DFT results

monoclinic ZnMn2CdSe4 [#6], +1.5% biaxial strain in the (100) plane | DFT (PBE) | calculated electronic band gap 0.81 eV